Simulation summary

the reaction NH2N* → NH2* + N* on Mo(110) was studied in RPBE//rev-vdW-DF2 (remark: not checked against measurements), where its reaction energy (each species adsorbed separately) equals -1.86 eV.

Within rev-vdW-DF2, CH$_3$CH$_2$CH$_3$ adsorbate on NbSi$_2$(10$\bar{1}$2), Si-terminated is found to have a zero-point energy change on adsorption of 0.01 eV, a net Bader charge on the adsorbate of -0.04 e, a work function change on adsorption (one adsorbate per 1.53 nm²) of -0.07 eV and a highest harmonic wavenumber of the adsorbate of 2998 cm-1.

Within ωB97M-V//ωB97X-D3(BJ), the gas-phase dissociative electron attachment e⁻ + RhH(chd) → Rh(chd) + H⁻ (chd: 1,3-cyclohexadiene) (remark: not checked against measurements) is found to have a thermochemical threshold energy at 0 K of 2.19 eV.

A barium-for-gallium substitution in gallium arsenide (GaAs) was studied in DD-RSH-CAM (remark: not converged with the cell's size; spin-orbit coupling matters here, and is left out; this method missed its lab check), where its transition level above valence band (+1/0) equals 0.37 eV and its transition level below conduction band (+1/0) equals 1.21 eV.

dissociation of adsorbed Rh(C$_2$H$_4$) into Rh* and C$_2$H$_4$* on Rh(211) was studied in harmonic transition-state theory on optB88-vdW//rev-vdW-DF2 (remark: the same calculation in rev-vdW-DF2 missed its lab check on barriers; the saddle is mainly another motion than the bond's breaking), where its log10 of the forward rate constant in s⁻¹ (200 °C) equals 7.3, its log10 of the forward rate constant in s⁻¹ (300 °C) equals 8.2, its log10 of the forward rate constant in s⁻¹ (400 °C) equals 8.8 and its log10 of the backward rate constant in s⁻¹ (300 °C, per site at unit coverages) equals 8.4.

Within DD-PBE0, O interstitial in amorphous In-Ga-Zn-O (In:Ga:Zn = 2:1:3) (at a site where it rests at charge 0 as a peroxide ion, with O bonded to Zn at 1.95 Å, Zn at 2.13 Å, In at 2.24 Å, and O bonded to Zn at 2.02 Å, Ga at 2.16 Å, Zn at 2.47 Å, Fermi level at the conduction band minimum, against ½O2) (remark: a learned potential made the glass; not checked against measurements, and a related check on crystals missed; a single hole may be bound too weakly; one site in one model; a lower form of another sort isn't counted) is found to have a formation energy (charge -1) of 0.57 eV.

Within B2GP-PLYP-D3(BJ)//ωB97X-D3(BJ), gaseous NiOBr (name: bromooxonickel) (remark: the doublet is spin-contaminated, so the true gap may differ much) is found to have an electronic energy of the doublet relative to the quartet of 0.14 eV.

Within HSE06 + Boltzmann transport with a constant mean free path, In$_4$PdCa (Cmcm) (geometry optimized at the r²SCAN level, axis convention a < c < b) (remark: the same calculation in r2SCAN missed its lab check) is found to have an ordinary weak-field Hall coefficient at 295 K (negative if electron-like) (field along a) of 2.19 ×10⁻¹⁰ m³/C, an ordinary weak-field Hall coefficient at 295 K (negative if electron-like) (field along b) of 0.182 ×10⁻¹⁰ m³/C, an ordinary weak-field Hall coefficient at 295 K (negative if electron-like) (field along c) of 3.34 ×10⁻¹⁰ m³/C and an ordinary weak-field Hall coefficient at 295 K (negative if electron-like) (averaged over directions) of 1.90 ×10⁻¹⁰ m³/C.

Within rev-vdW-DF2, SiHOCH(CH$_2$N(CH$_3$)$_2$)(CH$_3$)_ad → dmap_ad + SiH_ad at the (111) surface of NiSi$_2$ (Si-terminated) (dmap: 1-dimethylamino-2-propoxide) (remark: this method missed its lab check) is found to have an activation barrier from the adsorbed reactant of 0.20 eV.

Within r²SCAN+rVV10, tetragonal (P42/nmc) HfO2 with La on 12.5% of the cation sites and compensating vacancies on 3.12% of the O sites (clamped to the polar phase's (111) plane at 0% biaxial strain, in its own lowest orientation, one quasi-random Hf28La4O62 cell) (remark: not checked against measurements; the tetragonal cell is distorted, and is tetragonal only on average; nearer to cubic than to tetragonal) is found to have a shortest edge of the pseudocubic cell of 5.134 Å, a middle edge of the pseudocubic cell of 5.152 Å and a longest edge of the pseudocubic cell of 5.184 Å.

Within ωB97M-V//r²SCAN+rVV10, the reaction Hf* + 4 F* + HBr(g) → Hf vacancy + HfF3Br(g) + HF(g) at a top Hf atom (originally bonded to 6 F) on amorphous HfOF2 (1.39 nm² cell) (remark: r2SCAN+rVV10 missed its lab check on which materials etch; one site of one small amorphous model) is found to have an overall reaction energy per atom removed of 3.24 eV.

AlMe2(OiPr) adsorbed on TiN(111), with a full layer of O in the places of the next N, and H on one O in three (undissociated, 1.08 molecules/nm²) was studied in vdW-DF2 (remark: not checked against measurements; an idealized termination; counts from the monomer, though the vapour can be largely dimers; at best metastable, as a reacted form is lower in r2SCAN+rVV10), where its adsorption energy (negative if bound) equals -0.62 eV.

the aqueous reaction S(O)2(OH)(OOH) + Ge(OH)2(SiH3)2 → H2SO4 + Ge(OH)2(SiH3)(OSiH3) (undissociated molecules at 1 mol/L in pure water, no explicit solvent) was studied in ωB97M-V/SMD//B3LYP-D4 (remark: checked against only a few measurements), where its Gibbs energy of reaction at 25 °C equals -478.7 kJ/mol and its electronic energy of reaction equals -484.0 kJ/mol.

substitutional Ag on one Si site 4.5 Å below the Si-terminated IrSi(011) surface (indexed with b < a < c) was studied in BEEF-vdW on rescaled rev-vdW-DF2 geometries (remark: the same calculation in rev-vdW-DF2 missed its lab check on pure metals; a whole plane shifted sideways, so it may depend on the slab's size), where its substitution energy (Ag taken from solid Ag, Si returned to solid Si) equals 3.69 eV.

An inhibitor layer of acetylacetone (enol) (bound by Hacac + OH* → C5H7O2* + H2O) on methylated amorphous SiO$_2$ with 2.8 × 10¹⁴ Si-CH$_3$/cm² and 1.4 × 10¹⁴ OH/cm² (SiOCH model) (1.45 nm² periodic slab model) was studied in r²SCAN+rVV10 (remark: this method missed its lab check on layers' densities and losses; another form might fill its gaps; one patch of a glass that a learned potential made; the slab may have a lower form; this layer may not form), where its saturation coverage (until sites run out or further molecules gain over 0.8 eV less than the first) equals 0.7 molecules per nm².

HNMe2 adsorbed on bare β-Ga2O3(010) (undissociated, 0.73 molecules/nm²) was studied in RPBE-D3//r²SCAN+rVV10 (remark: the surface is metastable, as it has a lower form), where its adsorption energy (negative if bound) equals -1.95 eV.